{"formula": "monoclinic LiO8V3", "sg": "P21/m", "xc": "HSE06+D3", "remark": "the highest polar mode's", "frequency of the q = 0 transverse optical mode [cm^-1]": 1107}
{"formula": "YBCO-124 (Ba2YCu4O8)", "xc": "revTPSS", "E_form [eV atom⁻¹]": -1.7}
{"formula": "Ca4GdO(BO3)3", "sg": "Cm", "xc": "PBEsol", "E_form [eV atom⁻¹]": -3.0}